Computed values

rhombohedral Y2C(0001) on hexagonal Ru(0001) by r2SCAN+rVV10 → interface separation energy 3.66 J m⁻², shortest interfacial contact distance 2.81 Å, ΔΦ (Y2C relative to Ru) -1.09 eV
orthorhombic Hf3AlN(001) on cubic LaTe(100) by r2SCAN+rVV10 → interface separation energy 1.42 J m⁻², shortest interfacial contact distance 2.67 Å, ΔΦ (Hf3AlN relative to LaTe) 0.920 eV
face-centered cubic Au(110) on β-BaB2O4(11-20) by r2SCAN+rVV10 (remark: this method failed a lab check: work of separation) → interface separation energy 0.735 J m⁻²
body-centered cubic Li(110) on tetragonal Ta5Si3(211) by r2SCAN+rVV10 → interface separation energy 2.25 J m⁻², shortest interfacial contact distance 2.45 Å, ΔΦ (Li relative to Ta5Si3) -1.12 eV
interface between Ag(001) and Sn-terminated SrSnO3(010) (orthorhombic perovskite structure) by r2SCAN+rVV10 (remark: this method failed a lab check: a work of adhesion's change between two substrates) → work of interfacial separation per unit area 1.28 J m⁻², min(W_sep, 2γ_metal) 1.28 J m⁻², contact angle θ 90.7 °
hexagonal MoS2(0001) on cubic GeTe(111) by r2SCAN+rVV10 → interface separation energy 0.325 J m⁻², shortest interfacial contact distance 3.01 Å, interface dipole potential step ΔV 0.162 eV
I-43d Sc4C3(100) on Fm-3m YN(100) by r2SCAN+rVV10 → interface separation energy 1.54 J m⁻², shortest interfacial contact distance 2.15 Å, interface dipole potential step ΔV -0.267 eV
cubic TlBr(110) on rhombohedral Bi2Te3(0001) by r2SCAN+rVV10 → interface separation energy 0.295 J m⁻², shortest interfacial contact distance 3.50 Å, interface dipole potential step ΔV 3.02e-05 eV
rhombohedral CrGeTe3(0001) on hexagonal InGaO3(0001) by r2SCAN+rVV10 → interface separation energy 0.279 J m⁻², shortest interfacial contact distance 3.32 Å, interface dipole potential step ΔV -0.237 eV
P63/mmc InGaO3(0001) on Fm-3m CaS(100) by r2SCAN+rVV10 → interface separation energy 0.711 J m⁻², shortest interfacial contact distance 2.26 Å, interface dipole potential step ΔV 0.667 eV
cubic K2PtCl6(100) on cubic RbBr(100) by r2SCAN+rVV10 → interface separation energy 0.174 J m⁻², shortest interfacial contact distance 3.41 Å, interface dipole potential step ΔV 0.0878 eV
P63/mmc Tb(10-10) on I4/mmm Ba3In2O6(001) by r2SCAN+rVV10 (remark: this method failed a lab check: work of separation) → interface separation energy 1.78 J m⁻²
Cmc21 Bi2GeO5(100) on Pm-3m SrTiO3(100) by r2SCAN+rVV10 → interface separation energy 1.72 J m⁻², shortest interfacial contact distance 1.96 Å, interface dipole potential step ΔV 0.536 eV
orthorhombic Nb2B3(010) on rutile-type IrO2(110) by r2SCAN+rVV10 → interface separation energy 4.95 J m⁻², shortest interfacial contact distance 2.09 Å, ΔΦ (Nb2B3 relative to IrO2) -1.82 eV
face-centered cubic Au(111) on cubic CsPbF3(100) by r2SCAN+rVV10 (remark: this method failed a lab check: work of separation) → interface separation energy 0.440 J m⁻²
orthorhombic ScGe2(010) on fcc Cu(111), fit 3 by r2SCAN+rVV10 → interface separation energy 2.94 J m⁻², shortest interfacial contact distance 2.37 Å, ΔΦ (ScGe2 relative to Cu) 0.248 eV